formula & system & method & remark & vacancy–Sb distance (4 nearest Sb atoms) [Å] \\
\hline
B3 AlSb & aluminum vacancies, defect charge of -3 & PBEsol & from a small supercell, whose images affect the defect strongly; a lower structure may have been missed; this charge state may not be the stable one & 2.31 \\